Calculated properties

PbSnSeTe (space group R3m) | PET-MAD-S 1.6 (machine-learned potential) | E_form -0.47 eV atom⁻¹